Simulation summary

| formula | symmetry | system | theory | result | measured |
|---|---|---|---|---|---|
| HgCd2SSe2 | P3m1, no. 156 | (11-20) surface, thickness t = 4.3 Å | TASK | calculated direct band gap 2.657 eV | - |
| AlInAsSb | Pmn21, no. 31 | (100) surface, thickness t = 19.5 Å | HSE12 | calculated direct band gap 1.765 eV | - |
| ZnCd5S2Se4 | P31m, no. 157 | - | DFT-r2SCAN | calculated direct band gap 1.347 eV | - |
| AgGaS2 (silver gallium sulfide) | Pmn21, no. 31 | (100) surface, thickness t = 3.9 Å | DFT-r2SCAN | calculated direct band gap 2.448 eV | bulk AgGaS2 (chalcopyrite, I-42d): band gap = 2.64 eV (298 K, direct) |
| CdClI | P21/m, no. 11 | 2D form, 3 ML | HISS | calculated direct band gap 4.126 eV | - |
| GaSF | P3m1, no. 156 | - | HISS | calculated direct band gap 5.177 eV | - |
| Ra2TeH2 | I4/mmm, no. 139 | - | TASK | calculated direct band gap 3.296 eV | - |
| Mg2HfO4 | C2/m | (010) surface, 8.2 Å film | DFT (LDA) | calculated direct band gap 1.648 eV | - |
| HgTeCl | P-1, no. 2 | 2D form, number of layers: 1 | mBEEF | calculated direct band gap 1.482 eV | - |
| AlInPAs | Cm, no. 8 | - | TM | calculated direct band gap 1.332 eV | - |
| YWN3 | Ama2 | (100) surface, 5.6 Å film | DFT (LDA) | calculated direct band gap 1.594 eV | - |
| Sn2CaTe3 | P-3m1, no. 164 | (10-10) surface, thickness t = 15.4 Å | DFT-HSE06 | calculated direct band gap 1.137 eV | - |
| GaBaLiP2 | C2/m, no. 12 | (110) surface, thickness t = 7.6 Å | DFT (LDA) | calculated direct band gap 1.103 eV | - |
| Li4SrAs2 | R-3m | (11-20) surface, 4.4 Å film | DFT (LDA) | calculated direct band gap 0.542 eV | - |
| Bi5SbS3Te6 | Cm, no. 8 | - | HSE06+D3(BJ) | calculated direct band gap 0.847 eV; hole effective mass m_h* harmonically averaged over directions 0.564 m0 | - |
| Zn3S2Te | P63mc, no. 186 | (10-10) surface, thickness t = 10.3 Å | HSE03+SOC | calculated direct band gap 1.088 eV | - |
| α-CsReO4 | I41/amd | (001) surface, 7.3 Å film | HSE06@PBE | calculated direct band gap 6.034 eV | - |
| AsSeCl | P21/m, no. 11 | - | HSEsol | calculated direct band gap 1.514 eV | - |
| Al2Ga3As4Sb | Cm, no. 8 | (010) surface, thickness t = 8.2 Å | HSE12s | calculated direct band gap 1.815 eV | - |
| vacancy-ordered double perovskite Rb2HfCl6 | Fm-3m | - | DFT-HSE06 | calculated direct band gap 5.557 eV | - |
| SnLi2K2Te4 | Fmm2, no. 42 | (110) surface, thickness t = 4.3 Å | DFT (LDA) | calculated direct band gap 1.563 eV | - |
| AgKF6 | R-3m, no. 166 | (11-20) surface, thickness t = 11.5 Å | HSEsol | calculated direct band gap 3.454 eV | - |
| Cu2MgSiSe3Te | Cm, no. 8 | (010) surface, thickness t = 4.1 Å | DFT-r2SCAN | calculated direct band gap 2.023 eV | - |
| SrReO3 | C2/m | (100) surface, 12.3 Å film | DFT-r2SCAN | calculated direct band gap 0.916 eV | - |
| Sr2AlBiO6 | I4/m | - | DFT-PBEsol | calculated direct band gap 1.006 eV | - |
| BaScCuTe3 | P21/m | (110) surface, 7.6 Å film | HISS+SOC | calculated direct band gap 1.914 eV | - |
| Tl2Te3 (dithallium tritelluride) | C2/c, no. 15 | (010) surface, thickness t = 6.5 Å | DFT-HSE06 | calculated direct band gap 1.243 eV | bulk Tl2Te3 (C2/c): band gap = 0.7 eV |
| RbCaCl3 (rubidium calcium chloride) | P4/mbm, no. 127 | (100) surface, thickness t = 11.1 Å | HSE12 | calculated direct band gap 6.503 eV | - |
| W2SrO6 | C2/m, no. 12 | (010) surface, thickness t = 17.6 Å | DFT-HSE06 | calculated direct band gap 2.689 eV | - |
| BaSn2O3 | Imma | (001) surface, 10.3 Å film | optPBE-vdW | calculated direct band gap 1.601 eV | - |
| Mg5Se4Te | I-4m2, no. 119 | (100) surface, thickness t = 4.3 Å | MS0 | calculated direct band gap 3.098 eV | - |
| HgCu2GeS3Te | Cm, no. 8 | (010) surface, thickness t = 4.0 Å | DFT-HSE06 | calculated direct band gap 2.281 eV | - |